1. GaBN$_{2}$ (No. 187), at 1 GPa: r²SCAN+D3(BJ) volume 12.2 Å³ per atom
2. CaLaMn$_{4}$Ge$_{4}$ (No. 123): PBEsol+DMFT largest lasting moment of a d shell in the paramagnet 2.379 μB, largest instantaneous moment of a d shell 2.893 μB